First-principles data

clean RuAl(110), surface Ru atom (bonded to 6 Al and 4 Ru, and to C of the adsorbate; 0.1 Å above the adsorbate-free surface's top heavy atom; one of 2 alike) beside intact adsorbed CH3, adsorption density 1.00 nm⁻² by RPBE ΔSCF on r2SCAN+rVV10 geometries (remark: its lab check passed, but had no case like this) -> core-level Ru 3d5/2 binding-energy shift (relative to the substrate's own line) 0.08 eV
elementary step MoBr4* → MoBr3* + Br* on N-covered Mo(110) with 8.0 preadsorbed N atoms per nm², surface cell area 1.12 nm² by harmonic transition-state theory on RPBE//rev-vdW-DF2 (remark: an adsorbed state may be short-lived; the saddle has no imaginary mode on a rigid slab; the layer rearranges into a higher form than its reference, and a lower one may exist) -> log10 of the backward rate constant in s⁻¹ (300 °C, per site at unit coverages) 5.7
otherwise Cl-covered Si(001)-2×1, reaction SiCl4(g) → SiCl3* + Cl* (dissociative adsorption) at the two atoms of one dimer (bare Si and bare Si), 2.36 nm² cell by transition-state theory on r2SCAN+rVV10 (remark: this method missed its lab check on barriers) -> log10 of the rate constant of crossing the barrier in s⁻¹ (from the adsorbed state, 800 °C) 9.3, log10 of the rate constant of crossing the barrier in s⁻¹ (from the adsorbed state, 1000 °C) 9.8
reactant complex of the gas-phase reaction Ru(EtCp)(dmpd) + C6H5OH → Ru(OC6H5)(dmpd) + EtCpH, singlet; second reactant: a molecular model of a phenolic hydroxyl; surface modeled: an oxidised carbon mask, or a resist; EtCpH: 1-ethylcyclopentadiene, dmpd: 2,4-dimethylpentadienyl by r2SCAN-D4//ωB97X-D3(BJ) (remark: not checked against measurements) -> enthalpy at 298 K relative to the separated reactants -37.7 kJ/mol
methylated amorphous SiO2 (a model of SiOCH), with 2.8 Si-CH3 and 1.4 OH per nm², (benzene)(1,3-cyclohexadiene)ruthenium adsorbed on a full inhibitor layer of (dimethylamino)trimethylsilane (bound by SiMe3(NMe2) + H* → SiC3H9* + C2H7N; 0.7 per nm²), 1.45 nm² cell by HSE06-D3(BJ)//r2SCAN+rVV10 (remark: not checked against measurements; one patch of a glass that a learned potential made; the slab may have a lower form) -> molecular adsorption energy (negative if bound) -0.74 eV
perovskite CaZrO3, (111) film at -2% biaxial strain, space group P21/c, pseudocubic axes a ≤ b ≤ c by LDA (remark: not checked against measurements) -> lattice constant a 3.897 Å, lattice constant b 3.950 Å, lattice constant c 3.950 Å, volume per formula unit 60.74 Å³, mean bond angle at the anions that join octahedra 143.4 degrees, largest deviation of a cell angle from 90° 2.2 degrees
non-crystalline In–Ga–Zn oxide with [In]:[Ga]:[Zn] = 1:3:2, Ga atom (bonded to 5 O; to 4 O without the defect; 3.31 Å from the defect) at an O vacancy (charge +2; the missing O was bonded to 1 In, 1 Ga and 1 Zn; nearest metals Zn at 2.4 Å, In at 2.5 Å, Ga at 2.8 Å, Zn at 3.1 Å and Zn at 3.3 Å) by r2SCAN (remark: such values missed their lab check; a learned potential made the glass) -> quadrupole coupling C_Q of ⁷¹Ga 18.6 MHz, field-gradient asymmetry η 0.51
reaction Ru(C2H5)Cp(CO)* → Ru(C2H5)(Cp)* + CO* on Ru(10-15) by optB88-vdW//rev-vdW-DF2 (remark: the same calculation in rev-vdW-DF2 missed its lab check; the barrier may be far too high, as the path may not begin at the reactant's lowest pose) -> activation barrier from the adsorbed reactant 0.54 eV
M-phase (P21/c) ZrO2 (111) film with 2 layers of metal ions and vacuum on both sides, after adsorption of 4 H2O per 49 Å² on each of the two surfaces by r2SCAN+rVV10 (remark: not checked against measurements) -> mean cation Bader charge in cation layer 1 (counted from the surface, mean of both faces) 2.68 e
gaseous GaPhCl2, name: dichloro(phenyl)gallium by binary-encounter-Bethe (BEB) theory on Hartree-Fock orbitals with an ωB97M-V threshold (remark: not checked against measurements) -> electron-impact ionization rate coefficient (Maxwellian electrons, kT = 2 eV) 4.7e-16 m³/s, electron-impact ionization rate coefficient (Maxwellian electrons, kT = 3 eV) 3.9e-15 m³/s, electron-impact ionization rate coefficient (Maxwellian electrons, kT = 5 eV) 2.6e-14 m³/s, electron-impact ionization rate coefficient (Maxwellian electrons, kT = 10 eV) 1.4e-13 m³/s
B4 ZnO, Ni substitutional on Zn, charge +1, spin 3/2, about C3v symmetry, nucleus: Ni with 4 O at 1.86 to 1.87 Å, part of the defect and with the most spin by PBEsol on HSE06 geometries -> net spin on the atom (in its Voronoi cell) 1.839 electrons
clean Cu(111), reaction EtSH → SH* + C2H5* (EtSH = ethanethiol), cell footprint 0.88 nm², gas pressure set to 10 Pa by transition-state theory on optB88-vdW//r2SCAN+rVV10 (remark: r2SCAN+rVV10 missed its lab check on sticking probabilities; with estimated vibrations) -> log10 of the rate constant of the reaction from the adsorbed state in s⁻¹ (250 °C) 2.9